DFT results

With LDA, we obtain for a (112̄2) slab of SrLaNi₈B₂ (strontium lanthanum nickel boride) (space group P6/mmm) (no spin) a work function φ of 3.85 eV.
With r²SCAN, we obtain for a (031) slab of TaSn intermetallic (space group Immm) a work function φ of 4.23 eV.
Calculations on a (001) slab of MgNi₂Si₂ (magnesium nickel silicide) (space group Cmcm) (no spin) with r²SCAN yield a work function φ of 3.08 eV.
With r²SCAN, we obtain for a (101̄2) slab of BaCuP (barium copper phosphide) (space group P6₃/mmc) a work function φ of 2.60 eV.